CaPtBi (space group Pnma) was studied in r2SCAN+rVV10, where its magnetic moment equals 0.0 μB/atom.